crystal, system, functional, remark, result
substrate-free single-layer h-BN, "one impact of a neutral 25 eV Ar atom, incident along the normal, aimed at a point 0.1 Å from the highest B atom, on a line that passes 0.10 Å from B at the top and 1.38 Å from N at the top, slab at 0 K", r2SCAN molecular dynamics, "one trajectory, not a mean", "max. Ar depth relative to the highest host atom (positive below, negative above) -0.87 Å; smallest projectile–B internuclear distance during the collision 1.39 Å; smallest projectile–N internuclear distance during the collision 1.98 Å; max. recoil KE of any B slab atom 5.27 eV; max. recoil KE of any N slab atom 3.55 eV"
β-Si₃N₄ (0001) face with 6.0 F/nm² plus 6.0 NH/nm², "one impact of a neutral 50 eV Ar atom, normal incidence, aim point 0.1 Å from the highest-lying Si, line–atom distances 0.93 Å (F, 1.1 Å above top) and 0.10 Å (Si, 0.1 Å below top), 0 K slab", r2SCAN molecular dynamics, "one trajectory, not a mean", "max. Ar depth relative to the highest host atom (positive below, negative above) -0.92 Å; smallest projectile–F internuclear distance during the collision 1.51 Å; smallest projectile–H internuclear distance during the collision 2.03 Å; smallest projectile–N internuclear distance during the collision 1.88 Å; smallest projectile–Si internuclear distance during the collision 1.53 Å; max. recoil KE of any Si slab atom 7.42 eV"
adsorbate-free W(110), "one impact of a neutral 50 eV Ar atom, incidence along the surface normal, lateral distance 1.57 Å to one W at the top and 1.69 Å to another W at the top, slab temperature 0 K", r2SCAN molecular dynamics, "one trajectory, not a mean", "max. Ar depth relative to the highest host atom (positive below, negative above) 0.81 Å; smallest projectile–W internuclear distance during the collision 1.47 Å; max. recoil KE of any W slab atom 14.30 eV"
rearranged form of amorphous Al2O3 with F, "one impact of a neutral 50 eV Ar atom, incident along the normal, on a line that passes 0.41 Å from Al 1.6 Å below the top and 1.94 Å from O 0.8 Å below the top, slab at 0 K", r2SCAN molecular dynamics, "one trajectory, not a mean; a learned potential made the glass", "max. Ar depth relative to the highest host atom (positive below, negative above) 1.19 Å; smallest projectile–Al internuclear distance during the collision 1.37 Å; smallest projectile–F internuclear distance during the collision 2.90 Å; smallest projectile–O internuclear distance during the collision 1.82 Å; max. recoil KE of any Al slab atom 19.85 eV; max. recoil KE of any O slab atom 12.47 eV"